Computed values

- initially bare α-Al2O3(0001), after replacing 2.9 O per nm² by 2 Cl each, reaction O(surface) + Cl2(g) → 2 Cl(surface) + 1/2 O2(g), 1.37 nm² cell: HSE06//r²SCAN+rVV10 (remark: not checked against measurements; a rebuilt layer, which a real surface needn't reach) average reaction energy from zero to this coverage -0.95 eV
- bare tetragonal SrTiO3(001), TiO2-ended, ordered monolayer of C6H6O (R-OH → RO* + H*, R = phenyl, H* on a surface anion), 4.95 molecules per nm², 3 per cell: rev-vdW-DF2 (remark: this kind of calculation missed its lab check) monolayer height, measured from the uncoated surface's highest atom to the molecules' highest atom with H omitted 5.7 Å
- reaction Cu(P(CH3)3)(acac)* → Cu(P(CH3)3)* + acac* on Al-terminated θ-CuAl2(001) precovered with 21.9 Cu per nm², 1.83 nm² cell, acac: acetylacetonate: r²SCAN+rVV10//rev-vdW-DF2 (remark: the same calculation in rev-vdW-DF2 missed its lab check on clean surfaces' barriers; the saddle has no imaginary mode on a rigid slab; the surface itself rearranges; counts from the reactant's rearranged layer; the layer is metastable; the clean surface's value is doubtful) change in apparent activation energy relative to the clean surface, both measured from the gas phase 0.53 eV
- periclase (magnesium oxide), Ni at the Mg position, charge +1, spin 1/2, about D4h symmetry: r²SCAN on HSE06 geometries sum of Mg atomic spin populations 0.01 electrons, sum of Ni atomic spin populations 0.89 electrons, sum of O atomic spin populations 0.10 electrons
- amorphous Ga2O3, Ga atom (bonded to 5 O; 3.61 Å from the defect) at an O vacancy holding one H (charge +1; as H on metal; the missing O was bonded to 3 Ga; nearest metals Ga at 1.8 Å, Ga at 2.2 Å, Ga at 2.3 Å, Ga at 3.1 Å and Ga at 3.6 Å): LAK on r²SCAN geometries (remark: such values missed their lab check; a learned potential made the glass; the sign means little, as η is near 1) ⁷¹Ga C_Q -6.0 MHz
- hexagonal gallium nitride, defect pair of interstitial N and B at the Ga position, charge +1, Cs symmetry, local vibrational mode: the 3rd highest of 8: HSE06 at r²SCAN's lattice harmonic wavenumber ν̃ 811 cm^-1
- AlI3(ads) → AlI2(ads) + I(ads) on Al3Ti(110) (Al termination, Cl precoverage 10.0 nm⁻²), 1.4 nm² cell: rev-vdW-DF2 (remark: the layer has a lower arrangement that the search missed; the surface itself rearranges; may include a further rebuilding of the surface) Al–I distance in the transition state, breaking bond 3.86 Å, imaginary frequency of the transition state (magnitude, rigid slab) 23 cm^-1, transition-state net Bader charge of the adsorbate 0.51 e, ZPE difference between transition state and initial state -0.01 eV
- ordered Hf0.5Zr0.5O2 [Pc], Ta at the Hf position, polar orthorhombic phase, Hf and Zr in alternate (001) planes, charge -1, spin 1, about C1 symmetry, nucleus: Hf with 7 O at 2.05 to 2.22 Å, 3.48 Å from the atom with the most spin: PBEsol on HSE06 geometries atomic spin population (Voronoi partitioning) 0.017 electrons
- otherwise chlorine-covered, 2×1-reconstructed (001) surface of silicon, reaction GeH3SiH3(g) → GeH2SiH3* + H* (dissociative adsorption) at the two atoms of one dimer (bare Si and bare Si), 2.36 nm² cell: r²SCAN+rVV10 Δμ⊥ per cell (TS minus unreacted surface, positive toward vacuum) 0.51 e Å, net Hirshfeld charge on the reacting Ge centre at the saddle point 0.28 e, net Hirshfeld charge on the reacting H centre at the saddle point -0.06 e, change in the cell's outward dipole with the products adsorbed, from the surface before the step 0.17 e Å
- zinc-blende Si0.5Ge0.5, vanadium interstitial, an ordered alloy, charge 0, spin 1/2, about C3v symmetry, nucleus: V with 4 Si at 2.42 to 2.53 Å and 6 Ge at 2.78 to 2.85 Å, part of the defect and with the most spin: PBEsol on HSE06 geometries (remark: transition-metal guests' couplings missed their lab check; the ground state is unsure; the orbital term is left out, and may be large) ⁵¹V isotropic HFCC -52.3 MHz, b(⁵¹V) (A∥ = a + 2b) 32.7 MHz
- MoF6 adsorbed on Mo(321) precovered with 10.8 O per nm², 1.11 nm² cell: rev-vdW-DF2 (remark: the layer rearranges into a higher form than its reference, and a lower one may exist; it may split as it lands) shortest Mo(adsorbate)–Mo(surface) bond length 2.70 Å, minimum adsorbate–surface F–Mo distance 2.15 Å, longest Mo–F bond in the adsorbed species 2.21 Å
- V/Ru(10-10) (single adatom): transition-state theory on RPBE with PBEsol's prefactor (remark: the same calculation in r2SCAN+rVV10 missed its lab check on barriers; the slab's magnetism may be an artefact) hopping rate per path in the easiest direction at 25 °C 9.9e+07 s⁻¹, hopping rate per path in the easiest direction at 100 °C 8.3e+08 s⁻¹, hopping rate per path in the easiest direction at 250 °C 9.3e+09 s⁻¹, hopping rate per path in the easiest direction at 400 °C 3.6e+10 s⁻¹
- Si dangling bond (backed by two Si and one O) with Al in place of the Si near the interface of HfO2/SiO2 on Si(001), 0.5 Å into the Si from interface 4, the lower (001) face of Si against SiO2: DFT-r2SCAN (remark: one site in one model; shallow levels aren't counted) most stable charge state over the full Si bandgap 0.00 e
- TiSi2(001) (Strukturbericht C54, clean surface), surface Ti atom (bonded to 8 Si, and to 5 C of the adsorbate; 0.4 Å above the adsorbate-free surface's top heavy atom) beside intact adsorbed HfCp(NMe2)3, coverage 0.64 per nm²: r²SCAN on r²SCAN+rVV10 geometries (remark: the thin slab distorts; the surface is metastable, as it has a lower form; partly dissociated, with a bond stretched by over 18%; at best metastable, as a reacted form is lower) ground-state Bader charge of Ti 1.38 e, q_Bader(Ti) with the core hole (hole charge included) 0.98 e
- reaction Cu(P(CH3)3)Cp(g) + 15/2 N2O(g) → Cu(s) + P(CH3)3(g) + 5 CO(g) + 15/2 N2(g) + 5/2 H2O(g): ωB97M(2) with measured sublimation enthalpies (remark: the same calculation in ωB97M-V missed its lab check) enthalpy change of the reaction at 298 K -19.42 eV
- hydroxylated rutile SnO2(110) with 4.7 terminal OH and 4.7 bridging OH per nm², reaction OH* + H2O2 → OOH* + H2O (surface group's replacement), 1.29 nm² cell: RPBE//r²SCAN+rVV10 (remark: not checked against measurements; a lower path may exist; sensitive to the slab's thickness) Ea (relative to the adsorbed state) 1.30 eV, ΔETS with reactants at infinite separation as reference 1.17 eV, ΔE‡_rev (adsorbed products) 1.14 eV
- Ti2AlC [P63/mmc], vacancy-mediated migration of Fe, on Al's site, paired with a vacancy of Al: DFT-r2SCAN (remark: this method missed its lab check) Ea for diffusion at constant cv 0.73 eV
- α-Ga2O3 (R-3c) with Nb on 6.25% of the Ga sites (2.6×10²¹ cm⁻³), periodic array of neutral dopants, at the undoped r2SCAN lattice, no spin-orbit coupling: LAK on r²SCAN geometries (remark: not checked against measurements) shift of the valence band maximum on doping, referenced to the host atomic cores -0.077 eV, Bloch spectral weight of the VB edge 94 %, proportion of the VBM wavefunction residing on Nb 0.3 %, valence band edge spin splitting (minority minus majority) 0.014 eV, energy shift of the bottom of the conduction band on doping, with the cores of the host atoms lined up 0.225 eV, fraction of spectral weight preserved at the conduction band edge 93 %
- 2H-aluminum nitride, defect pair of interstitial N and Y at the Al position, charge +2, spin 1/2, about C1 symmetry, nucleus: Al with 5 N at 1.86 to 2.14 Å and 2 Al at 2.61 to 2.62 Å, 1.88 Å from the atom with the most spin: DFT-HSE06 (remark: the isotropic part lacks core polarization) principal ²⁷Al hyperfine coupling of smallest magnitude -0.77 MHz, intermediate-magnitude principal value of the ²⁷Al hyperfine tensor -1.17 MHz, principal ²⁷Al hyperfine coupling of largest magnitude 10.9 MHz
- baddeleyite (zirconium dioxide), Ni at the Zr position, net spin 2 μB at charge 0 and 1 μB at charge -1: HISS (remark: the same atoms are lower as another defect; this method missed its lab check) (0/-) thermodynamic transition level above the valence band edge 1.65 eV, (0/-) thermodynamic transition level below the conduction band edge 4.49 eV
- Cl-adsorbed Co(0001) (θ = 4.8 Cl/nm², initially adsorbate-free surface), 0.63 nm² cell: r²SCAN+rVV10 broken backbonds per supercell 0
- SiH2I on the Si-terminated CoSi2(111) surface bearing 3.4 acetylacetonate ligands per nm², 1.49 nm² cell, acac: acetylacetonate: rev-vdW-DF2 (remark: the surface itself rearranges; the layer rearranges into a higher form than its reference, and a lower one may exist; the layer has a lower arrangement that the search missed) q_Bader(ads) -0.24 e, work function change upon adsorption, ΔΦ 0.16 eV, highest-frequency harmonic mode of the adsorbate 2147 cm^-1
- low quartz (silica), defect pair of interstitial O and S at the O position, in its lowest form at each charge: DD-r²SCAN (remark: not checked against measurements) P_min (q = 0), lowest principal value of the elastic dipole tensor Pij (P > 0 for expansion) 2.4 eV, intermediate eigenvalue of the elastic dipole tensor in charge state 0 (positive for lattice expansion) 5.0 eV, P1 in the 0 charge state (elastic dipole principal values ordered P1 ≥ P2 ≥ P3, positive for dilatation of the crystal) 20.5 eV
- the aqueous cleavage of the Ga-N bond of GaCl2(H2O)-NHGa(OH)2(H2O) (a cluster model of GaN) by HCl, 3 further explicit waters, etchant at 1 mol/L, its parts already together, a path on which the metal first binds the new group: LC-ωPBE-D3(BJ)/SMD//B3LYP-D4 (remark: this method missed its lab check; includes the metal's uptake of water; the metal may hold too few waters; forms with a further bridge, which can be much lower, were left out) ΔG of the reactant complex vs. separated reactants (25 °C) -20.1 kJ/mol, relative Gibbs energy of TS1 (Ga-Cl formation, 25 °C, separated reactants taken as zero) 6.6 kJ/mol, Gibbs free energy of the intermediate (bond intact, new non-water ligand on the metal) relative to the separated reactants at 25 °C -35.9 kJ/mol, relative free energy of TS2 at 25 °C (Ga-N cleavage, separated reactants taken as zero) 38.5 kJ/mol, G(product complex) − G(separated reactants) at 25 °C -54.1 kJ/mol